First-principles data

When Ni interstitial at the C core of the vacancy-type Frank partial in SiC (P6₃mc) (4H polytype, Burgers vector 1/4[0001], line along ⟨11-20⟩, fault plane (0001), lowest core structure found, one defect per 12.3 Å of line) is calculated with r2SCAN meta-GGA (remark: not checked against measurements), the (+1/0) transition level above the bulk valence band maximum for the defect at the dislocation core is 1.15 eV and the (+1/0) transition level above the bulk valence band maximum for the defect in bulk material is 0.23 eV.